Calculations on the Fe monomer at an A step (square microfacet) on Pd(111) with GGA-PBEsol (remark: the adatom is metastable, as it's lower once it enters or rearranges the surface) yield a distance to the nearest Pd atom (at the step's foot) of 2.40 Å, a Bader charge (at the step's foot) of 0.65 e and a magnitude of its Hirshfeld spin moment (at the step's foot) of 3.51 μB.